compound	method	Ru-C bond length to the leaving ligand in the reactant [Å]	total Wiberg-Mayer bond order to the leaving ligand	relaxed bond stiffness (inverse compliance) of the bond being cleaved [N/m]	total Bader charge of the departing ligand in the reactant complex [e]	vertical bond dissociation energy, electronic energy only [kJ mol⁻¹]
the gas-phase reaction Ru(CO)4(NMe3) → Ru(CO)3(NMe3) + CO	PBE0-D3(BJ)	1.933	0.83	225	-0.26	184
the gas-phase reaction Ru(CO)4(NH3) → Ru(CO)3(NH3) + CO	PBE0-D3(BJ)	1.936	0.83	225	-0.25	184